Computed values

Calculations on a-Ge24As10Sb8Te58 with r2SCAN+rVV10 (remark: a learned potential made the glass) yield a harmonic specific heat at 100 K of 0.181 J g⁻¹ K⁻¹, a harmonic specific heat at 150 K of 0.204 J g⁻¹ K⁻¹, a harmonic specific heat at 200 K of 0.215 J g⁻¹ K⁻¹, a harmonic specific heat at 250 K of 0.220 J g⁻¹ K⁻¹, a harmonic specific heat at room temperature of 0.223 J g⁻¹ K⁻¹ and a harmonic specific heat at 400 K of 0.226 J g⁻¹ K⁻¹.
With r2SCAN+rVV10, we obtain for a-Si0.72Ba0.28O0.86N0.573 (remark: a learned potential made the glass) a harmonic specific heat at 100 K of 0.197 J g⁻¹ K⁻¹, a harmonic specific heat at 150 K of 0.288 J g⁻¹ K⁻¹, a harmonic specific heat at 200 K of 0.365 J g⁻¹ K⁻¹, a harmonic specific heat at 250 K of 0.429 J g⁻¹ K⁻¹, a harmonic specific heat at room temperature of 0.483 J g⁻¹ K⁻¹ and a harmonic specific heat at 400 K of 0.562 J g⁻¹ K⁻¹.
With r2SCAN+rVV10, we obtain for amorphous 53.8Al2O3-38.5SiO2-7.7ZrO2 (mol%) (remark: a learned potential made the glass) a harmonic specific heat at 500 K of 0.953 J g⁻¹ K⁻¹ and a harmonic specific heat at 600 K of 1.01 J g⁻¹ K⁻¹.
With r²SCAN, we obtain for a-Ti50Cu29B21 (remark: a learned potential made the glass) a harmonic specific heat at 500 K of 0.526 J g⁻¹ K⁻¹ and a harmonic specific heat at 600 K of 0.536 J g⁻¹ K⁻¹.
Calculations on amorphous 76.5HfO2-23.5Sc2O3 (mol%) with r2SCAN+rVV10 (remark: a learned potential made the glass) yield a harmonic specific heat at 100 K of 0.134 J g⁻¹ K⁻¹, a harmonic specific heat at 150 K of 0.208 J g⁻¹ K⁻¹, a harmonic specific heat at 200 K of 0.266 J g⁻¹ K⁻¹, a harmonic specific heat at 250 K of 0.309 J g⁻¹ K⁻¹, a harmonic specific heat at room temperature of 0.340 J g⁻¹ K⁻¹ and a harmonic specific heat at 400 K of 0.379 J g⁻¹ K⁻¹.
Calculations on amorphous 59SiO2-15.6B2O3-25.4CaO (mol%) with r2SCAN+rVV10 (remark: a learned potential made the glass) yield a harmonic specific heat at 100 K of 0.299 J g⁻¹ K⁻¹, a harmonic specific heat at 150 K of 0.452 J g⁻¹ K⁻¹, a harmonic specific heat at 200 K of 0.576 J g⁻¹ K⁻¹, a harmonic specific heat at 250 K of 0.679 J g⁻¹ K⁻¹, a harmonic specific heat at room temperature of 0.765 J g⁻¹ K⁻¹ and a harmonic specific heat at 400 K of 0.897 J g⁻¹ K⁻¹.
With r2SCAN+rVV10, we obtain for amorphous 75Al2O3-25P2O5 (mol%) (remark: a learned potential made the glass) a harmonic specific heat at 500 K of 0.989 J g⁻¹ K⁻¹ and a harmonic specific heat at 600 K of 1.05 J g⁻¹ K⁻¹.
Calculations on amorphous La60Ta40 oxide with r2SCAN+rVV10 (remark: a learned potential made the glass) yield a harmonic specific heat at 100 K of 0.150 J g⁻¹ K⁻¹, a harmonic specific heat at 150 K of 0.211 J g⁻¹ K⁻¹, a harmonic specific heat at 200 K of 0.254 J g⁻¹ K⁻¹, a harmonic specific heat at 250 K of 0.286 J g⁻¹ K⁻¹, a harmonic specific heat at room temperature of 0.308 J g⁻¹ K⁻¹ and a harmonic specific heat at 400 K of 0.337 J g⁻¹ K⁻¹.
With r2SCAN+rVV10, we obtain for amorphous 74.6ZrO2-21.8SiO2-3.6Al2O3 (mol%) (remark: a learned potential made the glass) a harmonic specific heat at 100 K of 0.188 J g⁻¹ K⁻¹, a harmonic specific heat at 150 K of 0.299 J g⁻¹ K⁻¹, a harmonic specific heat at 200 K of 0.387 J g⁻¹ K⁻¹, a harmonic specific heat at 250 K of 0.454 J g⁻¹ K⁻¹, a harmonic specific heat at room temperature of 0.504 J g⁻¹ K⁻¹ and a harmonic specific heat at 400 K of 0.571 J g⁻¹ K⁻¹.
Calculations on amorphous Nb50La27Al23 oxide with r2SCAN+rVV10 (remark: a learned potential made the glass) yield a harmonic specific heat at 500 K of 0.541 J g⁻¹ K⁻¹ and a harmonic specific heat at 600 K of 0.561 J g⁻¹ K⁻¹.
Calculations on amorphous 34.2La2O3-56.4ZrO2-9.4GeO2 (mol%) with r2SCAN+rVV10 (remark: a learned potential made the glass) yield a harmonic specific heat at 500 K of 0.441 J g⁻¹ K⁻¹ and a harmonic specific heat at 600 K of 0.452 J g⁻¹ K⁻¹.
With r2SCAN+rVV10, we obtain for amorphous In79Zn11Al10 oxide (remark: a learned potential made the glass) a harmonic specific heat at 500 K of 0.447 J g⁻¹ K⁻¹ and a harmonic specific heat at 600 K of 0.460 J g⁻¹ K⁻¹.
With r²SCAN, we obtain for a-Zr69W19B7P5 (remark: a learned potential made the glass) a harmonic specific heat at 500 K of 0.242 J g⁻¹ K⁻¹ and a harmonic specific heat at 600 K of 0.244 J g⁻¹ K⁻¹.
Calculations on a-Ge27As19Te54 with r2SCAN+rVV10 (remark: a learned potential made the glass) yield a harmonic specific heat at 100 K of 0.186 J g⁻¹ K⁻¹, a harmonic specific heat at 150 K of 0.212 J g⁻¹ K⁻¹, a harmonic specific heat at 200 K of 0.224 J g⁻¹ K⁻¹, a harmonic specific heat at 250 K of 0.231 J g⁻¹ K⁻¹, a harmonic specific heat at room temperature of 0.234 J g⁻¹ K⁻¹ and a harmonic specific heat at 400 K of 0.238 J g⁻¹ K⁻¹.
Calculations on a-Si0.59Sr0.33Ca0.08O0.651N0.626 with r2SCAN+rVV10 (remark: a learned potential made the glass) yield a harmonic specific heat at 500 K of 0.694 J g⁻¹ K⁻¹ and a harmonic specific heat at 600 K of 0.730 J g⁻¹ K⁻¹.
Calculations on amorphous 64.7HfO2-11.6Al2O3-19.7ZrO2-4Nb2O5 (mol%) with r2SCAN+rVV10 (remark: a learned potential made the glass) yield a harmonic specific heat at 100 K of 0.133 J g⁻¹ K⁻¹, a harmonic specific heat at 150 K of 0.205 J g⁻¹ K⁻¹, a harmonic specific heat at 200 K of 0.263 J g⁻¹ K⁻¹, a harmonic specific heat at 250 K of 0.307 J g⁻¹ K⁻¹, a harmonic specific heat at room temperature of 0.340 J g⁻¹ K⁻¹ and a harmonic specific heat at 400 K of 0.382 J g⁻¹ K⁻¹.
With r²SCAN, we obtain for a-Zr75Mo25 (remark: a learned potential made the glass) a harmonic specific heat at 100 K of 0.198 J g⁻¹ K⁻¹, a harmonic specific heat at 150 K of 0.233 J g⁻¹ K⁻¹, a harmonic specific heat at 200 K of 0.248 J g⁻¹ K⁻¹, a harmonic specific heat at 250 K of 0.256 J g⁻¹ K⁻¹, a harmonic specific heat at room temperature of 0.260 J g⁻¹ K⁻¹ and a harmonic specific heat at 400 K of 0.264 J g⁻¹ K⁻¹.
With r2SCAN+rVV10, we obtain for a-Si0.51Al0.34La0.15O0.896N0.573 (remark: a learned potential made the glass) a harmonic specific heat at 500 K of 0.750 J g⁻¹ K⁻¹ and a harmonic specific heat at 600 K of 0.794 J g⁻¹ K⁻¹.
With r2SCAN+rVV10, we obtain for a-As27Se73 (remark: a learned potential made the glass) a harmonic specific heat at 100 K of 0.228 J g⁻¹ K⁻¹, a harmonic specific heat at 150 K of 0.269 J g⁻¹ K⁻¹, a harmonic specific heat at 200 K of 0.288 J g⁻¹ K⁻¹, a harmonic specific heat at 250 K of 0.299 J g⁻¹ K⁻¹, a harmonic specific heat at room temperature of 0.305 J g⁻¹ K⁻¹ and a harmonic specific heat at 400 K of 0.311 J g⁻¹ K⁻¹.
With r²SCAN, we obtain for a-Fe57Co30Ta13 (remark: a learned potential made the glass; some cells are partly ordered) a harmonic specific heat at 100 K of 0.194 J g⁻¹ K⁻¹, a harmonic specific heat at 150 K of 0.257 J g⁻¹ K⁻¹, a harmonic specific heat at 200 K of 0.288 J g⁻¹ K⁻¹, a harmonic specific heat at 250 K of 0.305 J g⁻¹ K⁻¹, a harmonic specific heat at room temperature of 0.315 J g⁻¹ K⁻¹ and a harmonic specific heat at 400 K of 0.326 J g⁻¹ K⁻¹.
With r2SCAN+rVV10, we obtain for amorphous Sn68Ga14Al9In9 oxide (remark: a learned potential made the glass) a harmonic specific heat at 500 K of 0.473 J g⁻¹ K⁻¹ and a harmonic specific heat at 600 K of 0.490 J g⁻¹ K⁻¹.
Calculations on amorphous Sn64Ga36 oxide with r2SCAN+rVV10 (remark: a learned potential made the glass) yield a harmonic specific heat at 100 K of 0.165 J g⁻¹ K⁻¹, a harmonic specific heat at 150 K of 0.249 J g⁻¹ K⁻¹, a harmonic specific heat at 200 K of 0.315 J g⁻¹ K⁻¹, a harmonic specific heat at 250 K of 0.366 J g⁻¹ K⁻¹, a harmonic specific heat at room temperature of 0.403 J g⁻¹ K⁻¹ and a harmonic specific heat at 400 K of 0.451 J g⁻¹ K⁻¹.
With r2SCAN+rVV10, we obtain for amorphous 41.8La2O3-44HfO2-7.1PbO-7.1TeO2 (mol%) (remark: a learned potential made the glass) a harmonic specific heat at 500 K of 0.339 J g⁻¹ K⁻¹ and a harmonic specific heat at 600 K of 0.347 J g⁻¹ K⁻¹.
With r2SCAN+rVV10, we obtain for amorphous 62.6ZrO2-25.7TiO2-11.7Al2O3 (mol%) (remark: a learned potential made the glass) a harmonic specific heat at 500 K of 0.647 J g⁻¹ K⁻¹ and a harmonic specific heat at 600 K of 0.672 J g⁻¹ K⁻¹.
With r2SCAN+rVV10, we obtain for amorphous 63.9Ta2O5-27.9HfO2-8.2SiO2 (mol%) (remark: a learned potential made the glass) a harmonic specific heat at 500 K of 0.351 J g⁻¹ K⁻¹ and a harmonic specific heat at 600 K of 0.364 J g⁻¹ K⁻¹.
Calculations on a-Fe44P25Co17Si14 with r²SCAN (remark: a learned potential made the glass) yield a harmonic specific heat at 500 K of 0.514 J g⁻¹ K⁻¹ and a harmonic specific heat at 600 K of 0.521 J g⁻¹ K⁻¹.
Calculations on a-Fe71W15B14 with r²SCAN (remark: a learned potential made the glass) yield a harmonic specific heat at 500 K of 0.346 J g⁻¹ K⁻¹ and a harmonic specific heat at 600 K of 0.351 J g⁻¹ K⁻¹.
With r2SCAN+rVV10, we obtain for a-B74N26 (ρ = 2.911 g/cm³) (remark: a learned potential made the glass) a harmonic specific heat at 500 K of 1.48 J g⁻¹ K⁻¹ and a harmonic specific heat at 600 K of 1.64 J g⁻¹ K⁻¹.
Calculations on amorphous C70H30 at 2.675 g/cm³ with r2SCAN+rVV10 (remark: a learned potential made the glass; the glass is under strong stress) yield a harmonic specific heat at 100 K of 0.0772 J g⁻¹ K⁻¹, a harmonic specific heat at 150 K of 0.201 J g⁻¹ K⁻¹, a harmonic specific heat at 200 K of 0.360 J g⁻¹ K⁻¹, a harmonic specific heat at 250 K of 0.540 J g⁻¹ K⁻¹, a harmonic specific heat at room temperature of 0.728 J g⁻¹ K⁻¹ and a harmonic specific heat at 400 K of 1.09 J g⁻¹ K⁻¹.
Calculations on amorphous 65.4ZnO-23.5Ga2O3-11.1HfO2 (mol%) with r2SCAN+rVV10 (remark: a learned potential made the glass) yield a harmonic specific heat at 100 K of 0.206 J g⁻¹ K⁻¹, a harmonic specific heat at 150 K of 0.295 J g⁻¹ K⁻¹, a harmonic specific heat at 200 K of 0.363 J g⁻¹ K⁻¹, a harmonic specific heat at 250 K of 0.413 J g⁻¹ K⁻¹, a harmonic specific heat at room temperature of 0.450 J g⁻¹ K⁻¹ and a harmonic specific heat at 400 K of 0.497 J g⁻¹ K⁻¹.
With r²SCAN, we obtain for a-Fe60Co20P20 (remark: a learned potential made the glass; some cells are partly ordered) a harmonic specific heat at 500 K of 0.467 J g⁻¹ K⁻¹ and a harmonic specific heat at 600 K of 0.472 J g⁻¹ K⁻¹.
With r2SCAN+rVV10, we obtain for amorphous 70.1ZrO2-14.9Al2O3-14.9Sc2O3 (mol%) (remark: a learned potential made the glass) a harmonic specific heat at 100 K of 0.188 J g⁻¹ K⁻¹, a harmonic specific heat at 150 K of 0.311 J g⁻¹ K⁻¹, a harmonic specific heat at 200 K of 0.409 J g⁻¹ K⁻¹, a harmonic specific heat at 250 K of 0.483 J g⁻¹ K⁻¹, a harmonic specific heat at room temperature of 0.537 J g⁻¹ K⁻¹ and a harmonic specific heat at 400 K of 0.607 J g⁻¹ K⁻¹.